Computed values

CsK3Tl4O4 (P1); r2SCAN meta-GGA; mean distance from Cs to its 3 nearest neighbours: 2.911 Å